First-principles data

compound, case, method, remark, result
BF3 adsorbed on the W (110) facet, -, detailed balance with unit sticking on r2SCAN+rVV10//rev-vdW-DF2, the same calculation in rev-vdW-DF2 missed its lab check on binding energies, log₁₀ of the desorption rate coefficient in s⁻¹ at 200 °C 6.7; log₁₀ of the desorption rate coefficient in s⁻¹ at 300 °C 8.3; log₁₀ of the desorption rate coefficient in s⁻¹ at 400 °C 9.4
chain-C6 adsorbed on Si-terminated PtSi(011) (axes b < a < c), chain-C6: a chain of bare carbon atoms, rev-vdW-DF2, -, nearest-neighbour C_ads–Si_surf distance 1.80 Å; maximum C-C bond length within the adsorbate 1.33 Å
gaseous IrH2Cl, name: chlorodihydridoiridium, ωB97M-V//ωB97X-D3(BJ), not checked against measurements, ionisation energy (vertical) 9.20 eV; AIE 9.11 eV; VEA 1.29 eV; adiabatic electron affinity 2.56 eV; vertical detachment energy (VDE) of the anion 2.85 eV
a-InGaZnO4 at a low density of 4.75 g/cm³, "O atom (bonded to 2 In and 1 Zn at 1.91 to 2.18 Å), melt-quench model no. 3, without defects", r2SCAN with semicore states, "such values missed their lab check; a learned potential made the glass; the sign means little, as η is near 1", ¹⁷O C_Q -3.24 MHz